DFT results

BaRhCoSn2 (No. 129) by PBEsol (remark: doubtful) → electronic density of states near the Fermi level (within about 0.2 eV) 0.789 states/eV per atom
ZrAgZn6 (No. 123) by PBEsol → electronic density of states near the Fermi level (within about 0.2 eV) 0.288 states/eV per atom
HfV3Mg2C2 (No. 156), in the HfV3Pb2C2 lattice by LDA → electronic density of states near the Fermi level (within about 0.2 eV) 0.738 states/eV per atom
Fe2PdAl2B2 (Cmmm), -1.6% biaxial strain in the (001) plane by PBEsol → electronic density of states near the Fermi level (within about 0.2 eV) 0.432 states/eV per atom, degree of spin polarisation around E_F 0.22 %, maximum local spin moment 1.058 μ_B, energy relative to the unstrained structure 6.493 meV/atom, mean in-plane stress (negative in compression) -6.329 GPa
Ti2Cr (No. 139), (001) in-plane biaxial strain of -1.5% by PBEsol → electronic density of states near the Fermi level (within about 0.2 eV) 1.735 states/eV per atom, mean magnitude of the group velocity on the Fermi surface 2.474 10⁵ m/s, energy relative to the unstrained structure 5.155 meV/atom, mean in-plane stress (negative in compression) -3.808 GPa
TaIrCo4 (No. 216), (001) in-plane biaxial strain of -0.75% by LDA → electronic density of states near the Fermi level (within about 0.2 eV) 1.754 states/eV per atom, degree of spin polarisation around E_F -47.92 %, maximum local spin moment 0.784 μ_B
Au8In (I4/mmm) by PBEsol (remark: doubtful) → electronic density of states near the Fermi level (within about 0.2 eV) 0.333 states/eV per atom
CoGaGe (No. 129), (001) in-plane biaxial strain of -2.4% by PBEsol+SOC → electronic density of states near the Fermi level (within about 0.2 eV) 0.467 states/eV per atom, maximum local spin moment 0.382 μ_B, maximum absolute local orbital moment 0.020 μ_B
Co3AgAl4 (No. 156) by PBEsol+SOC → electronic density of states near the Fermi level (within about 0.2 eV) 0.845 states/eV per atom, maximum local spin moment 1.405 μ_B, maximum absolute local orbital moment 0.093 μ_B
ordered GaAsSe1.5Te1.5 (No. 10), [010] axis strained uniaxially by +1% by MS0 → electronic density of states near the Fermi level (within about 0.2 eV) 0.330 states/eV per atom
RbMgInTe2 (No. 67) by r2SCAN → electronic density of states near the Fermi level (within about 0.2 eV) 0.126 states/eV per atom
Au3In (No. 139) by MS2 → electronic density of states near the Fermi level (within about 0.2 eV) 0.311 states/eV per atom, mean magnitude of the group velocity on the Fermi surface 11.41 10⁵ m/s